At the the study of adsorption in HSE06+D4 (starting from r2SCAN's structures) level, the (001) surface of La3Ga4 [Immm, #71] shows an energy of adsorption of oxygen from D4-corrected HSE06 of -1.67 eV.
At the the study of adsorption in HSE06+D4 (starting from r2SCAN+rVV10's structures) level, the (010) surface of MgZn2Se3 [Imm2, #44] shows an energy of adsorption of oxygen from D4-corrected HSE06 of 1.96 eV, an energy of adsorption of sulfur from D4-corrected HSE06 of 0.72 eV and a difference in adsorption energies ΔE_ads(O) − ΔE_ads(S) from D4-corrected HSE06 of 1.241 eV.
According to the study of adsorption in HSE06+D4 (starting from r2SCAN's structures), the (10-14) surface of HfNbC2 [R-3m, #166] has an energy of adsorption of oxygen from D4-corrected HSE06 of 0.15 eV.
According to the study of adsorption in HSE06+D4 (starting from r2SCAN+rVV10's structures), the (210) surface of strontium digermanide [Pnma, #62] has an energy of adsorption of oxygen from D4-corrected HSE06 of -0.22 eV, an energy of adsorption of sulfur from D4-corrected HSE06 of -1.07 eV and a difference in adsorption energies ΔE_ads(O) − ΔE_ads(S) from D4-corrected HSE06 of 0.854 eV.
At the the study of adsorption in HSE06+D4 (starting from r2SCAN's structures) level, the (110) surface of Sc2RhIn [P4/mmm] shows an energy of adsorption of oxygen from D4-corrected HSE06 of -2.739 eV.
According to the study of adsorption in HSE06+D4 (starting from r2SCAN's structures), the (130) surface of Hf4GaC2 [Cmcm, #63] has an energy of adsorption of oxygen from D4-corrected HSE06 of -2.94 eV.
According to the study of adsorption in HSE06+D4 (starting from r2SCAN's structures), the (010) surface of BeSiAsP [Cc, #9] (slab: large) has an energy of adsorption of oxygen from D4-corrected HSE06 of 0.06 eV, an energy of adsorption of sulfur from D4-corrected HSE06 of -0.46 eV and a difference in adsorption energies ΔE_ads(O) − ΔE_ads(S) from D4-corrected HSE06 of 0.52 eV.
At the the study of adsorption in HSE06+D4 (starting from r2SCAN+rVV10's structures) level, the (110) surface of In2Te2S [Imm2] shows an energy of adsorption of oxygen from D4-corrected HSE06 of 1.92 eV, an energy of adsorption of sulfur from D4-corrected HSE06 of 0.13 eV and a difference in adsorption energies ΔE_ads(O) − ΔE_ads(S) from D4-corrected HSE06 of 1.787 eV.
At the the study of adsorption in HSE06+D4 (starting from r2SCAN's structures) level, the (14-50) surface of La3Pd4 [R-3, #148] shows an energy of adsorption of oxygen from D4-corrected HSE06 of -2.12 eV.
At the the study of adsorption in HSE06+D4 (starting from r2SCAN's structures) level, the (11-22) surface of Zr5Si3N [P63/mcm, #193] shows an energy of adsorption of oxygen from D4-corrected HSE06 of -2.74 eV.
According to the study of adsorption in HSE06+D4 (starting from r2SCAN's structures), the (110) surface of Hf4CoBi2 [I4/mcm, #140] has an energy of adsorption of oxygen from D4-corrected HSE06 of -2.99 eV.
According to the study of adsorption in HSE06+D4 (starting from r2SCAN's structures), the (110) surface of C11b tungsten disilicide has an energy of adsorption of oxygen from D4-corrected HSE06 of -0.81 eV.
At the the study of adsorption in HSE06+D4 (starting from r2SCAN's structures) level, the (001) surface of Hf3Mo2N3 [I4/mmm, #139] shows an energy of adsorption of oxygen from D4-corrected HSE06 of -0.763 eV.
According to the study of adsorption in HSE06+D4 (starting from r2SCAN's structures), the (10-10) surface of Hf2TiN [P63/mmc] has an energy of adsorption of oxygen from D4-corrected HSE06 of -3.723 eV.
According to the study of adsorption in HSE06+D4 (starting from r2SCAN+rVV10's structures), the (102) surface of MgBeTe2 [I-42d, #122] has an energy of adsorption of oxygen from D4-corrected HSE06 of 0.58 eV, an energy of adsorption of sulfur from D4-corrected HSE06 of 0.00 eV and a difference in adsorption energies ΔE_ads(O) − ΔE_ads(S) from D4-corrected HSE06 of 0.586 eV.